Computed values

Crystal	Symmetry	System	Method	Remark	Result
amorphous Al2O3/amorphous InGa3Zn2O8 heterostructure	-	Al atom (bonded to 5 O at 1.75 to 2.07 Å; 2.2 Å from the defect's centre; 2.9 Å into the amorphous Al2O3 from the interface) at an O vacancy (charge +2; 5.2 Å into the amorphous Al2O3 from the interface) in a stack	r2SCAN ΔSCF on HSE06 geometries	atoms' shifts narrowly missed their lab check; one small model of the interface; the frozen core made Al's shifts 12% off in test molecules	core-level Al 2p binding-energy shift (relative to the mean line inside the amorphous Al2O3 without the defect) 1.24 eV
the aqueous cleavage of the Si-Sn bond of SiF3-SnH3 (a cluster model of SiGeSn) by F⁻	-	3 further explicit waters, etchant at 1 mol/L, associative path	LC-ωPBE-D3(BJ)/SMD//B3LYP-D4	this method missed its lab check	Gibbs energy of the product complex relative to the separated reactants (25 °C) -102.5 kJ/mol
bare amorphous InGaZnO4 substrate	-	C atom (bonded to 3 H and C; 0.2 Å above the adsorbate-free surface's top heavy atom; one of 2 alike) of intact adsorbed InEt3, coverage 0.86 × 10¹⁴ cm⁻²	r2SCAN ΔSCF on r2SCAN+rVV10 geometries	not checked against measurements; one small patch, and a learned potential made the glass; at best metastable, as a reacted form is lower	core-level C 1s binding-energy shift (relative to C bonded to 3 H and C in gaseous InEt3) -0.11 eV; initial-state part of the C 1s shift (relative to C bonded to 3 H and C in gaseous InEt3) 1.21 eV; final-state (screening) part of the C 1s shift (relative to C bonded to 3 H and C in gaseous InEt3) -1.32 eV
β-Si3N4	-	defect pair of a N-site vacancy and a substitutional B impurity at the Si site, most stable configuration of each charge state	DFT-r2SCAN	not checked against measurements	lowest principal value of the elastic dipole (positive if it expands the crystal) (charge +2, Fermi level at the valence band top) -15.2 eV; middle principal value of the elastic dipole (positive if it expands the crystal) (charge +2, Fermi level at the valence band top) 2.8 eV; highest principal value of the elastic dipole (positive if it expands the crystal) (charge +2, Fermi level at the valence band top) 10.2 eV
polar o-ZrO2 with 6.25% of the cations replaced by Zn and 3.12% of the O sites left vacant as compensation	-	fully relaxed Zr30Zn2O62 supercell, one special quasi-random structure	DFT-PBEsol	not checked against measurements	lattice constant a 5.233 Å; lattice constant b 5.054 Å; lattice constant c 5.087 Å
wurtzite AlN	P63mc	B on N's site, charge +4, B relaxed off the site, like an interstitial beside a vacancy, no free-carrier scattering, averaged over directions	PBEsol (partly with r2SCAN force constants) + T-matrix and Boltzmann transport	the same calculation in r2SCAN missed its lab check on dopants that give free carriers; the defect's scattering is probably a little low	lattice thermal conductivity at 300 K (1e17 defects/cm³) 311 W/(m K); lattice thermal conductivity at 300 K (1e18 defects/cm³) 299 W/(m K); lattice thermal conductivity at 300 K (1e19 defects/cm³) 227 W/(m K); lattice thermal conductivity at 300 K (1e20 defects/cm³) 98.9 W/(m K); lattice thermal conductivity at 300 K (1e21 defects/cm³) 31.6 W/(m K)
reaction Al(CH3)3* → Al(CH3)2* + CH3* on Al/Ni-terminated NiAl(110) precovered with 1.2 acac per nm²	-	1.64 nm² cell, acac: acetylacetonate	RPBE//rev-vdW-DF2	-	energy of the transition state relative to the gas-phase reactant 0.30 eV
gaseous Mo(NCMe)2⁺	-	sextet, cation of: bis(acetonitrile)molybdenum	ωB97X-D3(BJ)	-	Mo-N distance (center to ligand) 2.151 Å; N-Mo-N angle 180 degrees
Al3Sc	Pm-3m	Fe on Sc's site, rich limits set by the pure elements or spontaneous vacancies, ignoring other compounds	PBEsol on r2SCAN geometries	not checked against measurements	solution energy (Al-rich, Fe from bulk Fe) 0.57 eV; solution energy (Sc-rich, Fe from bulk Fe) 2.47 eV
monoclinic HfO2	P21/c	interstitial Fe, in the energetically most favorable arrangement on its migration route	DFT-HSE06	a rival form or path lies close; not checked against measurements	relaxation volume (charge +3, Fermi level at the valence band top) 7.8 Å³; relaxation volume (charge +3, Fermi level at the conduction band bottom) 8.0 Å³
clean Cu(111)	-	(diisopropylamino)silane adsorbed on a full inhibitor layer of butanethiol (bound by BuSH → C4H9S* + ½ H2; 6.1 per nm²), less one molecule per cell,, lateral cell area: 1.48 nm²	transition-state theory on r2SCAN+rVV10	not checked against measurements; with estimated vibrations	log10 of the rate constant of molecular desorption in s⁻¹ (150 °C) 12.6
the reaction CH2CHCHCHO* + O* → CH2CHCHCO* + OH* on Ir(211)	-	-	RPBE//rev-vdW-DF2	not checked against measurements	reaction energy (each species adsorbed separately) 0.18 eV
cubic diamond (C)	-	N at a substitutional site, charge state 0, C_3v symmetry	PBEsol at r2SCAN's lattice	-	mean distance from N to 3 C neighbours (for the defect's N) 1.474 Å
Si–O bond cleavage in Si(OH)F2-OSiH3 (a cluster model of SiO2) by HF in aqueous solution	-	extra explicit waters: 3, etchant: 1 M, mechanism: associative	r2SCAN-D4/SMD//B3LYP-D4	this method missed its lab check	Gibbs energy barrier at 25 °C (largest rise from the reactants or any minimum reached first) 29.0 kJ/mol; log10 of the Eyring rate per bond in s⁻¹ (25 °C, 1 mol/L of etchant) 7.7
clean (-111)-oriented monoclinic ZrO2 surface	-	C atom (bonded to 2 C and N) of intact adsorbed aniline, coverage 0.75 × 10¹⁴ cm⁻²	HSE06 ΔSCF on r2SCAN+rVV10 geometries	its lab check passed, but had no case like this	core-level C 1s binding energy (from the vacuum level of the adsorbate-free surface, calibrated to one measured line) 291.31 eV
transfer of the CH3C(CH)CHC(CH2)CH3 ligand from adsorbed Ru(CH3C(CH)CHC(CH2)CH3) to the Ru(0001) surface, giving Ru* and CH3C(CH)CHC(CH2)CH3*	-	-	r2SCAN+rVV10//rev-vdW-DF2	the same calculation in rev-vdW-DF2 missed its lab check	activation barrier from the adsorbed reactant 0.53 eV
dissociation of adsorbed CH2OH into adsorbed HCHO and H on Mo(321)	-	-	RPBE//rev-vdW-DF2	not checked against measurements	reaction energy (each species adsorbed separately) -1.05 eV
F interstitial in amorphous In-Ga-O (In:Ga = 2:1)	-	fluoride site in the -1 state, F–cation distances 1.98 Å (Ga) and 2.30 Å (In), EF at the CB edge, ref. ½F2	HISS	a learned potential made the glass; not checked against measurements; one site in one model	formation energy (charge -1) -3.73 eV
gas-phase formation of Cu(SiH3) and HI from CuI and SiH4 by silylation	-	-	transition-state theory with Eckart tunneling on ωB97M-V//ωB97X-D3(BJ)	not checked against measurements	log10 of the reaction probability per collision (100 °C, high-pressure limit) -15.7; log10 of the reaction probability per collision (200 °C, high-pressure limit) -12.9; log10 of the reaction probability per collision (300 °C, high-pressure limit) -11.0; log10 of the reaction probability per collision (400 °C, high-pressure limit) -9.7
reaction Ti(CH3)2Cp2* + H* → Ti(CH3)Cp2* + CH4* on Al-terminated Al3Ti(110)	-	-	optB88-vdW//rev-vdW-DF2	the same calculation in rev-vdW-DF2 missed its lab check	activation barrier from the separately adsorbed reactants 1.38 eV
amorphous oxide of In and Zn in the atomic ratio 1:5	-	H atom (neighbours Zn at 1.64 Å (which has 4 O), Zn at 1.66 Å (3 O); nearest O at 2.38 and 2.42 Å) at interstitial H (charge -1; as H on metal; nearest metals Zn at 1.6 Å, Zn at 1.7 Å, Zn at 2.7 Å, Zn at 2.7 Å and Zn at 2.8 Å)	DFT-r2SCAN	such values missed their lab check, which had only other elements; a learned potential made the glass; usually not the lowest form at this charge; the sign means little, as η is near 1	quadrupole coupling C_Q of ²H 0.047 MHz; field-gradient asymmetry η 0.95
Hf0.5Zr0.5O2 in the polar orthorhombic Pca2_1 structure with Ga replacing 3.12% and Sc replacing 3.12% of the cations, charge-balanced by vacancies on 1.56% of the O sites	-	cell relaxed to zero stress, single Hf15Zr15GaScO63 SQS, all units switched together through Pbcm, oxygen penetrating the cation planes	DFT-PBEsol	not checked against measurements	switching barrier 136.9 meV per formula unit; energy of the reversed state relative to the start, with the dopants left in place 0.2 meV per formula unit; spontaneous polarization (half the charge switched along c) 67.8 μC/cm²
the aqueous cleavage of the Si-Si bond of SiH2(OH)-SiH2BH3⁻ (a cluster model of boron-doped silicon) by HF	-	3 further explicit waters, etchant at 1 mol/L, associative path	PBE0-D3(BJ)/SMD//B3LYP-D4	this method missed its lab check	Gibbs energy of the reactant complex relative to the separated reactants (25 °C) 15.6 kJ/mol; Gibbs energy of the intermediate relative to the separated reactants (adduct, 25 °C) 72.3 kJ/mol; Gibbs energy of the second transition state relative to the separated reactants (Si-Si breaks and H transfer, 25 °C) 130.5 kJ/mol; Gibbs energy of the product complex relative to the separated reactants (25 °C) -77.9 kJ/mol
the gas-phase dissociative electron attachment e⁻ + PdF4 → PdF3⁻ + F	-	-	r2SCAN-D4//ωB97X-D3(BJ)	not checked against measurements	thermochemical threshold energy at 0 K -1.91 eV
wurtzite GaN with Sc on 50% of the cation sites	-	(0001) film at -2% biaxial strain, one quasi-random Ga24Sc24N48 cell	DFT-PBEsol	the same calculation in HSE06 missed its lab check	calculated band gap (counting any defect levels) 2.88 eV
P substituting for Cu at the (211) twin boundary in θ-CuAl2	-	substituting for Cu 2.8 Å from the boundary plane, one solute atom per 0.74 nm²	DFT-r2SCAN	not checked against measurements	segregation energy from a substitutional site in bulk CuAl2 (negative if bound) 0.32 eV
model ruthenium native oxide, disordered RuO2 on Ru(0001), OH density 3.8 per nm²	-	reaction H2 → H* + H*, lateral cell area: 1.57 nm²	r2SCAN+rVV10	one patch of a glass that a learned potential made	Bader charge of the reacting Ru atom at the transition state 1.20 e; Bader charge of the reacting O atom at the transition state -0.94 e
amorphous In-Ga-Zn oxide (In:Ga:Zn = 4:1:1)	-	H atom (neighbours Zn at 1.67 Å (which has 3 O), In at 2.14 Å (5 O); nearest O at 2.39 and 2.71 Å) at an O vacancy holding one H (charge 0; as H on metal; the missing O was bonded to 3 In and 1 Zn; nearest metals In at 1.9 Å, Ga at 1.9 Å, In at 2.5 Å, In at 3.0 Å and Zn at 3.0 Å)	DFT-r2SCAN	not checked against measurements; a learned potential made the glass; the structure isn't a minimum in HSE06; it may ionize in a larger cell; this form is never the stable one in HSE06	isotropic ¹H hyperfine coupling 97 MHz; principal ¹H hyperfine value (smallest in size) 95.0 MHz; principal ¹H hyperfine value (middle in size) 95.0 MHz; principal ¹H hyperfine value (largest in size) 102 MHz
α-Al2O3	R-3c	substitutional P impurity at the O site, neutral charge state, 1 unpaired electron, defect concentration 1 × 10²⁰ cm⁻³	HSE06 (partly with r2SCAN force constants) + T-matrix and Boltzmann transport	the same calculation in r2SCAN missed its lab check; leaves out scattering by the defect's spin or reorientation	lattice thermal conductivity at 300 K (perpendicular to c) 27.9 W/(m K); lattice thermal conductivity at 300 K (along c) 28.6 W/(m K)
SiH2 on Si(111) terminated by one H atom per surface Si atom	-	coverage 0.87 per nm², reacted: SiH3 (with H from the surface, on Si)	r2SCAN+rVV10	-	shortest bond from adsorbate Si to surface Si 2.34 Å; shortest bond from adsorbate Si to surface H 1.49 Å
tetragonal MoSi2	I4/mmm	C11b crystal, stretched in the [110] direction, cell otherwise free to relax	DFT-r2SCAN	past the first instability in r2SCAN	volume change (at 27.5% tensile strain) 22.3 %
a-In–Ga–Zn–O with cation ratio In:Ga:Zn = 4:2:3	-	O atom (bonded to 1 In and 2 Ga; 3.75 Å from the defect) at an O vacancy holding one H (charge +1; as H on metal; the missing O was bonded to 3 In; nearest metals In at 2.0 Å, In at 2.2 Å, In at 2.2 Å, Ga at 3.0 Å and Zn at 3.1 Å)	DFT-r2SCAN	not checked against measurements; a learned potential made the glass; without the cell's charged background, about 0.2 eV higher per unit of positive charge; with the core hole its sign may differ	initial-state O 1s binding-energy shift (relative to its element's mean in the defect-free film) 0.36 eV; initial-state O 1s binding-energy shift (relative to the same atom without the defect) 0.15 eV